## In2B2N3P (Amm2)
GGA-PBEsol results
density of states within about 0.2 eV of the Fermi level: 0.398 states/eV per atom

## NaGaSeTe (P4mm)
r²SCAN results
remark: doubtful
density of states within about 0.2 eV of the Fermi level: 0.351 states/eV per atom

## CeLaRu4 (F-43m), at 16 GPa
GGA-PBE results
remark: doubtful
density of states within about 0.2 eV of the Fermi level: 0.872 states/eV per atom

## omega-titanium
GGA-PBEsol results
density of states within about 0.2 eV of the Fermi level: 0.968 states/eV per atom
mean Fermi velocity: 2.355 10⁵ m/s

## Cu3Au5 (I4/mmm), -0.8% uniaxial strain along [110]
WC results
density of states within about 0.2 eV of the Fermi level: 0.285 states/eV per atom

## Sn3Si5 (R3m), on the lattice of Ge3Si5
GGA-PBEsol results
density of states within about 0.2 eV of the Fermi level: 0.110 states/eV per atom

## PtNi3Si4 (Pm)
GGA-PBE results
density of states within about 0.2 eV of the Fermi level: 0.278 states/eV per atom

## PdGa2 (I4/mcm)
GGA-PBE results
density of states within about 0.2 eV of the Fermi level: 0.400 states/eV per atom

## MnPTe3, sheet, +1.5% biaxial strain in its plane
GGA-PBEsol results
density of states within about 0.2 eV of the Fermi level: 0.758 states/eV per atom
spin polarisation near the Fermi level: -44.12 %
largest spin moment on one atom: 1.719 μB

## D022 VPd3 (I4/mmm)
DFT-LDA results
density of states within about 0.2 eV of the Fermi level: 0.881 states/eV per atom
mean Fermi velocity: 2.814 10⁵ m/s
largest spin moment on one atom: 0.000 μB

## TiVO4 (Cmmm)
r2SCAN+rVV10 results
density of states within about 0.2 eV of the Fermi level: 0.437 states/eV per atom
spin polarisation near the Fermi level: 100 %
largest spin moment on one atom: 1.038 μB

## Sc3CoBC3 (Cm), -0.75% uniaxial strain along [100]
GGA-PBE results
density of states within about 0.2 eV of the Fermi level: 0.481 states/eV per atom
energy relative to the unstrained cell: 0.640 meV/atom
uniaxial stress, positive in tension: -1.955 GPa

## InPbTe (R-3m), at 4.5 GPa
r²SCAN results
density of states within about 0.2 eV of the Fermi level: 0.199 states/eV per atom

## VSn2S6, sheet, -1% biaxial strain in its plane
DFT-LDA results
density of states within about 0.2 eV of the Fermi level: 0.450 states/eV per atom
spin polarisation near the Fermi level: 74.58 %
largest spin moment on one atom: 0.860 μB

## ScZn2Te3F (P-6m2)
optB88-vdW results
remark: doubtful
density of states within about 0.2 eV of the Fermi level: 0.151 states/eV per atom

## TaSiC2 (P63mc)
GGA-PBE results
density of states within about 0.2 eV of the Fermi level: 0.331 states/eV per atom

## MoTaS4 (P-6m2)
GGA-PBE results
density of states within about 0.2 eV of the Fermi level: 0.387 states/eV per atom

## TaNbCo4 (F-43m), spins alternating (001) planes
GGA-PBE results
density of states within about 0.2 eV of the Fermi level: 1.541 states/eV per atom
largest spin moment on one atom: 0.000 μB

## Ta3Nb3Sn2 (R32)
GGA-PBEsol results
density of states within about 0.2 eV of the Fermi level: 1.281 states/eV per atom

## Ni2STe (R3m), -1.2% biaxial strain in the (0001) plane
DFT-LDA results
density of states within about 0.2 eV of the Fermi level: 0.563 states/eV per atom
mean Fermi velocity: 5.271 10⁵ m/s
energy relative to the unstrained cell: 2.803 meV/atom
mean in-plane stress, positive in tension: -2.334 GPa

## Al2NP (P-3m1)
DFT-LDA results
density of states within about 0.2 eV of the Fermi level: 0.205 states/eV per atom

## MoReS4 (P-6m2), at 4 GPa
r2SCAN+rVV10 results
density of states within about 0.2 eV of the Fermi level: 0.468 states/eV per atom

## Ga3PAsBi (Imm2), on the lattice of In3PAsBi
GGA-PBEsol results
remark: doubtful
density of states within about 0.2 eV of the Fermi level: 0.127 states/eV per atom

## PbSi4C4Sn (P3m1), +0.8% biaxial strain in the (0001) plane
rSCAN results
density of states within about 0.2 eV of the Fermi level: 0.160 states/eV per atom

## PtMn (P4/mmm), +1% biaxial strain in the (110) plane
optB88-vdW results
remark: not the ground state
density of states within about 0.2 eV of the Fermi level: 0.506 states/eV per atom
mean Fermi velocity: 5.320 10⁵ m/s
spin polarisation near the Fermi level: -31.24 %
largest spin moment on one atom: 3.799 μB
energy relative to the unstrained cell: 2.238 meV/atom
mean in-plane stress, positive in tension: 2.321 GPa
observed: unstrained PtMn (P4/mmm): ordered moment = 4.3 μB (for Mn, atomically ordered)

## C54 TiSi2 (Fddd), +2.4% uniaxial strain along [100]
r²SCAN results
density of states within about 0.2 eV of the Fermi level: 0.321 states/eV per atom

## Cr2CoPb (Fm-3m)
r²SCAN results
density of states within about 0.2 eV of the Fermi level: 0.544 states/eV per atom
mean Fermi velocity: 3.210 10⁵ m/s
spin polarisation near the Fermi level: 18.39 %
largest spin moment on one atom: 3.399 μB

## Ti4H5 (P-42m), +3% biaxial strain in the (001) plane
GGA-PBE results
density of states within about 0.2 eV of the Fermi level: 0.620 states/eV per atom
energy relative to the unstrained cell: 6.363 meV/atom
mean in-plane stress, positive in tension: 3.537 GPa

## TaN (P63/mmc), -1.5% biaxial strain in the (0001) plane
optB88-vdW results
density of states within about 0.2 eV of the Fermi level: 0.231 states/eV per atom
mean Fermi velocity: 5.116 10⁵ m/s
energy relative to the unstrained cell: 11.30 meV/atom
mean in-plane stress, positive in tension: -11.97 GPa

## Mg2HgZnSe4 (P4mm)
vdW-DF-cx results
remark: doubtful: it relaxed to a cell whose proportions differ from the given one's by over 8%
density of states within about 0.2 eV of the Fermi level: 0.090 states/eV per atom

## Cu3Ni (Pm-3m)
GGA-PBEsol results
density of states within about 0.2 eV of the Fermi level: 0.520 states/eV per atom
shear modulus (Hill average): 59.91 GPa
Young's modulus (Hill average): 161.9 GPa
elastic constant C11: 219.1 GPa
elastic constant C12: 162.5 GPa
elastic constant C44: 98.39 GPa

## Ag2Sb2S3Te3 (Cm)
GGA-PBEsol results
remark: doubtful
density of states within about 0.2 eV of the Fermi level: 0.209 states/eV per atom